Q: What does r2SCAN give for aluminum substituting for tantalum in rhombohedral TaS2 (tantalum(IV) sulfide) (R-3m, #166) (1 in 8) (remark: doubtful: it includes the strain energy of another functional's geometry)?
A: The substitution energy E_sub is 0.53 eV.

Q: What does r²SCAN+D3(BJ)-ATM give for germanium substituting for aluminum in monoclinic Ga2AlAsSb2 (Cm, #8) (1 in 6) (remark: doubtful)?
A: The substitution energy E_sub is 1.33 eV.

Q: What does r2SCAN give for C substituting for N (site 3 of 5) in InGa5N5Sb (P3m1) (1 in 15)?
A: The substitution energy E_sub is 2.80 eV.

Q: What does BEEF-vdW give for iridium substituting for cobalt in olivine-type cobalt(III) phosphate (1 in 8) (remark: not the ground state; doubtful: it includes the strain energy of another functional's geometry)?
A: The substitution energy E_sub is 0.82 eV.

Q: What does MACE-MPA-0 (machine-learned potential) give for oxygen substituting for bromine in a sheet of ScBr3 (scandium tribromide) (1 in 24)?
A: The substitution energy E_sub is -1.85 eV.

Task: estimate the SOGGA result for yttrium substituting for barium (site 1 of 2) in orthorhombic BaTiO3 (BTO) (C2221, #20) (1 in 6) (remark: doubtful: it includes the strain energy of another functional's geometry).
Answer: substitution energy E_sub 0.09 eV

Q: What does SevenNet-l3i5 (machine-learned potential) give for gallium substituting for aluminum in tetragonal LiCd2AlSe4 (I-4, #82) (1 in 5)?
A: The substitution energy E_sub is 0.74 eV.

Q: What does HSE06 give for Al substituting for Ni (9-fold site) in GdNiZn (P31m) (1 in 9) (remark: doubtful: it includes the strain energy of another functional's geometry)?
A: The substitution energy E_sub is 0.39 eV.

Task: estimate the LDA result for sulfur substituting for selenium (site 4 of 6) in monoclinic BiSb3Se6 (P21/m, #11) (1 in 24) (remark: doubtful: it includes the strain energy of another functional's geometry).
Answer: substitution energy E_sub -0.21 eV

Task: estimate the r²SCAN+rVV10 result for Sn substituting for As (site 1 of 4) in In5AlN2As4 (P3m1) (1 in 12).
Answer: substitution energy E_sub 1.66 eV

Task: estimate the rev-vdW-DF2 result for aluminum substituting for cadmium (next to 1 S and 3 Te) in trigonal CdZn3S3Te (P3m1, #156) (1 in 6) (remark: doubtful: it includes the strain energy of another functional's geometry).
Answer: substitution energy E_sub 0.00 eV

Q: What does HSE06 give for Sb substituting for Ru in NaBa3Ru2O9 (P63/mmc) (1 in 4) (remark: not the ground state; doubtful: it includes the strain energy of another functional's geometry)?
A: The substitution energy E_sub is -1.37 eV.

Task: estimate the vdW-DF-C09 result for phosphorus substituting for oxygen (3-fold site) in rhombohedral La2PbSnO6 (R3, #146) (1 in 24) (remark: doubtful: it includes the strain energy of another functional's geometry).
Answer: substitution energy E_sub 5.25 eV

Task: estimate the LDA result for zinc substituting for silver in hexagonal SrAg2Al3 (P6/mmm, #191) (1 in 12) (remark: doubtful: it includes the strain energy of another functional's geometry).
Answer: substitution energy E_sub 0.22 eV

Q: What does HSE06 give for gallium substituting for silicon in chalcopyrite zinc silicon arsenide (1 in 8) (remark: doubtful: it includes the strain energy of another functional's geometry)?
A: The substitution energy E_sub is 0.42 eV.

Q: What does PBEsol give for beryllium substituting for indium in InGaO3 II (1 in 6)?
A: The substitution energy E_sub is 1.67 eV.